monoclinic W₄MoS₆Te₄ (Cm), free-standing 2D crystal, thickness 1 layer by HSE06+D3(BJ) (remark: doubtful: it includes the strain energy of another functional's geometry) → enthalpy of formation -0.48 eV per atom
monoclinic CaMn₂Bi₂ (010) (P2₁/m), 8.1 Å thick by r2SCAN (remark: not the ground state) → D(E) averaged from about 0.2 eV below to about 0.2 eV above E_F 0.538 states/eV per atom, spin polarization near the Fermi level 22.89 %, highest spin magnetic moment among all atomic sites 4.108 μB
tetragonal lanthanum monoantimonide (110) (P4/mmm), 17.5 Å thick by r2SCAN+rVV10 (remark: doubtful) → E_vac − E_F 3.48 eV
orthorhombic Ge₃Si (Pmc2₁) by r2SCAN → volume 22.0 A^3/atom
monoclinic ZnAuAg₃ (Cm) by MACE-MPA-0 (machine-learned potential) → volume 17.3 A^3/atom
tetragonal Y₂Sc₄Ge₃O₂ (I4/mmm) by LDA → D(E) averaged from about 0.4 eV below to about 0.4 eV above E_F 0.524 states/eV per atom
orthorhombic CoC₄N₂H₄Cl₂ (Cmmm), free-standing 2D crystal, thickness of 3 layers by HISS → E_vac − E_VBM 6.97 eV
Pu2O2S (P-3m1), (11-20) surface, 7.6 Å film by PBEsol → surface energy σ 1.13 J/m²
Be3N2 (P63/mmc), (10-10) surface, 4.9 Å film by HSE06 → electron affinity (EA) 1.84 eV
tetragonal TaPt (110) (P4/mmm), 17.8 Å thick by LDA → D(E) averaged from about 0.2 eV below to about 0.2 eV above E_F 0.717 states/eV per atom
hexagonal IrZn₂Ge (0001) (P6₃/mmc), 8.2 Å thick by LDA+SOC (remark: doubtful) → E_vac − E_F 4.20 eV
monoclinic CuAu₂Te₄ (C2/m) by PBEsol → volume 23.5 A^3/atom